DFT results

Compound & System & Functional & Remark & Potential energy (relative to the slab at rest and the projectile far away) [eV] \\
\hline
p(2×2)-reconstructed clean Si(100) with buckled dimers & one impact of a neutral 35 eV Ar atom, incident along the normal, aimed at a point 0.1 Å from the middle of the widest gap between the top atoms, on a line that passes 2.00 Å from Si 1.4 Å below the top and 0.10 Å from Si 2.7 Å below the top, slab at 0 K, at the moment of the greatest force on the projectile & DFT-r2SCAN & not checked against measurements; one trajectory, not a mean & 17.90 \\
initially bare monoclinic HfO2(-111), after adding 10.7 HCl per nm² & one impact of a neutral 25 eV Ar atom, incident along the normal, on a line that passes 1.65 Å from Cl 1.4 Å below the top and 0.67 Å from H 4.0 Å below the top, slab at 0 K, at the moment of the greatest force on the projectile & DFT-r2SCAN & not checked against measurements; one trajectory, not a mean & 9.95 \\